First-principles data

gaseous Pt(N(CH3)2)F5 was studied in PBE0-D3(BJ)//ωB97X-D3(BJ) (remark: spin-contaminated; a species has a lower, rearranged form; strong spin-orbit coupling is left out), where its energy of the triplet relative to the singlet equals 13.6 kJ/mol. gaseous RhBrCl2 was studied in ωB97M-V//ωB97X-D3(BJ) (remark: a ground state's spin is unsure), where its energy of the triplet relative to the singlet equals 5.2 kJ/mol and its energy of the quintet relative to the singlet equals 30.9 kJ/mol.